r2SCAN with HSE06 band edges gives interstitial C in YAG (Y3Al5O12) [Ia-3d] (in the growth that favours it most, with chemical potentials relative to the elements of 0 eV for C) (remark: a lower state may be missing; not checked against measurements) a formation energy with Fermi level at valence band top (charge +2) of -0.11 eV, a formation energy with Fermi level at valence band top (charge +1) of 3.28 eV, a formation energy with Fermi level at valence band top (charge 0) of 7.22 eV, a formation energy with Fermi level at valence band top (charge -1) of 11.40 eV, a formation energy with Fermi level at valence band top (charge -2) of 16.24 eV and a formation energy with Fermi level in mid gap of 6.14 eV. r2SCAN with HSE06 band edges + a polaron self-interaction correction predicts that fluorine replacing oxygen in ordered Hf0.5Zr0.5O2 [P-1, no. 2] (ordered alloy, 2i site coordinated by 1 Hf, 2 Zr and 1 O (mean distance 2.20 Å), growth conditions minimizing the formation energy, μ_F = -4.97 eV and μ_O = -5.42 eV referenced to the elemental phases) (remark: not checked against measurements) has a formation energy with Fermi level at valence band top (charge 0) of 0.70 eV. r2SCAN+rVV10 with HSE06 band edges gives silicon replacing molybdenum in rhombohedral molybdenum disulphide (under the most favourable growth conditions for the dopant, Δμ_Si = -0.26 eV and Δμ_Mo = -0.98 eV relative to the elemental phases) (remark: not checked against measurements) a formation energy with Fermi level at valence band top (charge +1) of 3.81 eV, a formation energy with Fermi level at valence band top (charge 0) of 3.59 eV, a formation energy with Fermi level at valence band top (charge -1) of 3.99 eV, a formation energy with Fermi level at valence band top (charge -2) of 4.75 eV and a formation energy with Fermi level in mid gap of 3.28 eV. r2SCAN with HSE06 band edges gives a fluorine interstitial in B-tantala (optimal growth conditions for doping, F at -2.88 eV on a chemical-potential scale where the pure element is 0) (remark: a lower state may be missing; not checked against measurements) a formation energy with Fermi level at valence band top (charge 0) of 3.53 eV, a formation energy with Fermi level at valence band top (charge -1) of 5.04 eV and a formation energy with Fermi level in mid gap of 2.67 eV. HSE predicts that beryllium replacing carbon in 4H-silicon carbide (site 2a, first shell 4 × Si at 1.89 Å on average, μi = μi(elemental)) (remark: not checked against measurements) has a formation energy with Fermi level at valence band top (charge -1) of 7.50 eV and a formation energy with Fermi level at valence band top (charge -2) of 9.72 eV. r2SCAN with HSE06 band edges predicts that scandium replacing zirconium in baddeleyite (zirconium dioxide) (under the most favourable growth conditions for the dopant, Δμ_Sc = -8.01 eV and Δμ_Zr = -9.04 eV relative to the elemental phases) (remark: not checked against measurements) has a formation energy with Fermi level at valence band top (charge -1) of 2.53 eV and a formation energy with Fermi level in mid gap of -0.07 eV. r2SCAN+rVV10 with HSE06 band edges predicts that a carbon interstitial in zincblende gallium antimonide [F-43m, no. 216] (optimal growth conditions for doping, C at 0 eV on a chemical-potential scale where the pure element is 0) (remark: an unsure finite-size correction; a lower state may be missing; not converged with the cell's size; not checked against measurements) has a formation energy with Fermi level at valence band top (charge +1) of 4.37 eV, a formation energy with Fermi level at valence band top (charge 0) of 4.52 eV, a formation energy with Fermi level at valence band top (charge -1) of 5.17 eV, a formation energy with Fermi level at valence band top (charge -2) of 6.41 eV and a formation energy with Fermi level in mid gap of 4.52 eV. r2SCAN with HSE06 band edges gives interstitial Si in rutile SnO2 [P42/mnm] (in the growth that favours it most, with chemical potentials relative to the elements of -3.45 eV for Si) (remark: a lower state may be missing; an unsure finite-size correction; not checked against measurements) a formation energy with Fermi level at valence band top (charge +4) of -6.28 eV, a formation energy with Fermi level at valence band top (charge +3) of -3.65 eV and a formation energy with Fermi level in mid gap of -0.58 eV. r2SCAN with HSE06 band edges gives iridium replacing gallium in wurtzite gallium nitride [P63mc, no. 186] (under the most favourable growth conditions for the dopant, Δμ_Ir = -0.98 eV and Δμ_Ga = -0.27 eV relative to the elemental phases) (remark: not checked against measurements) a formation energy with Fermi level at valence band top (charge +2) of 3.02 eV, a formation energy with Fermi level at valence band top (charge +1) of 4.46 eV, a formation energy with Fermi level at valence band top (charge 0) of 6.49 eV, a formation energy with Fermi level at valence band top (charge -1) of 9.13 eV, a formation energy with Fermi level at valence band top (charge -2) of 12.79 eV and a formation energy with Fermi level in mid gap of 6.07 eV. r2SCAN with HSE06 band edges gives antimony replacing tantalum in LiNbO3-type lithium tantalate (under the most favourable growth conditions for the dopant, Δμ_Sb = -3.04 eV and Δμ_Ta = -8.51 eV relative to the elemental phases) (remark: not checked against measurements) a formation energy with Fermi level at valence band top (charge +2) of -0.82 eV, a formation energy with Fermi level at valence band top (charge 0) of 0.10 eV, a formation energy with Fermi level at valence band top (charge -1) of 4.93 eV, a formation energy with Fermi level at valence band top (charge -2) of 9.02 eV and a formation energy with Fermi level in mid gap of 0.10 eV. r2SCAN+rVV10 with HSE06 band edges predicts that a boron interstitial in 2H-tungsten diselenide (optimal growth conditions for doping, B at -0.1 eV on a chemical-potential scale where the pure element is 0) (remark: a lower state may be missing; not checked against measurements) has a formation energy with Fermi level at valence band top (charge +3) of 3.33 eV, a formation energy with Fermi level at valence band top (charge +2) of 3.31 eV, a formation energy with Fermi level at valence band top (charge +1) of 2.55 eV, a formation energy with Fermi level at valence band top (charge 0) of 3.14 eV, a formation energy with Fermi level at valence band top (charge -1) of 3.96 eV and a formation energy with Fermi level in mid gap of 3.14 eV. r2SCAN with HSE06 band edges gives silicon replacing oxygen in anatase titanium dioxide (under the most favourable growth conditions for the dopant, Δμ_Si = -1.08 eV and Δμ_O = -3.99 eV relative to the elemental phases) (remark: not checked against measurements) a formation energy with Fermi level at valence band top (charge +4) of -12.11 eV. r2SCAN with HSE06 band edges gives H on Si's site in diamond cubic Si [Fd-3m] (in the growth that favours it most, with chemical potentials relative to the elements of -0.71 eV for H and 0 eV for Si) (remark: not converged with the cell's size; not checked against measurements) a formation energy with Fermi level at valence band top (charge +1) of 3.75 eV. r2SCAN with HSE06 band edges predicts that Se on N's site in beta-Si3N4 [P63/m] (on the 2c site with 3 Si neighbours at a mean 1.73 Å, in the growth that favours it most, with chemical potentials relative to the elements of -0.77 eV for Se and -2.23 eV for N) (remark: not converged with the cell's size; the defect may not keep this charge in a larger cell; an unsure finite-size correction; not checked against measurements) has a formation energy with Fermi level at valence band top (charge +3) of 1.30 eV. r2SCAN with HSE06 band edges predicts that a ruthenium interstitial in diamond-cubic germanium [Fd-3m, no. 227] (optimal growth conditions for doping, Ru at -0.82 eV on a chemical-potential scale where the pure element is 0) (remark: an unsure finite-size correction; a lower state may be missing; not checked against measurements) has a formation energy with Fermi level at valence band top (charge 0) of 4.12 eV, a formation energy with Fermi level at valence band top (charge -1) of 4.50 eV, a formation energy with Fermi level at valence band top (charge -2) of 5.36 eV and a formation energy with Fermi level in mid gap of 4.12 eV. r2SCAN with HSE06 band edges gives selenium on a lattice site in diamond (carbon) (under the most favourable growth conditions for the dopant, Δμ_Se = 0 eV and Δμ_C = 0.12 eV relative to the elemental phases) (remark: not converged with the cell's size; an unsure finite-size correction; not checked against measurements) a formation energy with Fermi level at valence band top (charge +2) of 8.04 eV and a formation energy with Fermi level in mid gap of 13.34 eV.